Calculated properties

crystal, system, method, remark, ⁶⁷Zn C_Q [MHz]
amorphous gallium-zinc oxide (1:2 Ga:Zn), "Zn atom (bonded to 4 O; 3.20 Å from the defect) at an O vacancy (charge +2; the missing O was bonded to 2 Ga and 2 Zn; nearest metals Zn at 2.1 Å, Ga at 2.5 Å, Ga at 2.6 Å, Ga at 2.6 Å and Zn at 2.7 Å)", HSE06 on r2SCAN geometries, such values missed their lab check; a learned potential made the glass, 16.0